With DFT-r2SCAN, we obtain for Nb<sub>4</sub>Mo [P-1] an average DOS within approximately ±0.4 eV of the Fermi level of 1.092 states/eV per atom.
With r²SCAN+rVV10, we obtain for Ba<sub>2</sub>RhPd [R3m] an average DOS within approximately ±0.2 eV of the Fermi level of 0.558 states/eV per atom and a mean Fermi velocity ⟨v<sub>F</sub>⟩ of 3.011 10⁵ m/s.
With DFT-HSE06, we obtain for Ba<sub>2</sub>La<sub>2</sub>NaAgS<sub>6</sub> [Amm2] an E<sub>form</sub> of -1.9 eV atom⁻¹.
Calculations on LaAgIn5 [P4/mmm] with r²SCAN+SOC yield an average DOS within approximately ±0.4 eV of the Fermi level of 0.408 states/eV per atom.